DFT results

| compound | space group | system | functional | remark | result |
|---|---|---|---|---|---|
| bismuth oxytelluride | I4/mmm | Sb atom occupying a Te lattice site (Sb(Te)), site fraction 1/5 | SCAN+rVV10 | doubtful: it includes the strain energy of another functional's geometry | ΔE_sub 1.5 eV |
| CaZnPtGe₂ | I-4m2 | Sc atom occupying a Ca lattice site (Sc(Ca)), site fraction 1/5 | r2SCAN | - | cell parameter a 4.128 Å; c 10.68 Å; average bond length at the dopant site (16 nearest neighbors) 3.256 Å; relative change in volume per atom -1.905 % |
| In3AlN3As | P3m1 | S substituting for As, 1 in 4 | MS1 | - | DOS near E_F (about ±0.4 eV) 0.049 states/eV per atom |
| Ag3GaTe4 | I-42m | neutral Te vacancy, 32-atom cell | r2SCAN | - | mean outward displacement of first-shell atoms from the defect site 0.693 Å; max. displacement of host atoms 0.813 Å |
| In₂BiSe₂S₂ | Imma | - | PBEsol | - | enthalpy of formation -0.4 eV atom⁻¹ |
| MgBe2N2 | P-3m1 | (10-11) surface, 9.1 Å film | HSE06 | - | nearest-neighbor distance averaged over all atoms 1.814 Å; vertical distance between the film's topmost and bottommost nuclei 7.679 Å; shortest interatomic distance d_min 1.679 Å |
| Y₂CrMnO₆ | P2₁/c | (0 1 0) surface plane, d_slab = 11.3 Å | HSE06 | not the ground state | surface energy 1.3 J/m2 |
| Ca6SnSiO2 | Fm-3m | - | AM05 | - | enthalpy of formation -1.6 eV atom⁻¹ |
| Ta₅W₂ | R-3m | - | OFR2 | - | DOS near E_F (about ±0.4 eV) 0.952 states/eV per atom |
| AgBrCl | - | neutral missing Ag atom (V(Ag)) in a sheet, 36-atom cell, μ_i = μ_i(pure element) | PET-OMat-S (machine-learned potential) | - | defect formation energy 1.5 eV |
| HfPtS3Se | - | P substituting for Se in a sheet, 16.7% P | HSE06 | - | calculated maximum gap around the Fermi energy 1.421 eV; calculated HOMO-LUMO gap 1.421 eV; total spin moment per cell 1 Bohr magnetons; largest single-site spin moment (m_max) 0.422 Bohr magnetons |
| WPd₅Cu₄ | P4/mmm | (1 1 0) surface plane, d_slab = 3.9 Å | HISS | doubtful: it includes the strain energy of another functional's geometry | surface energy 1.7 J/m2 |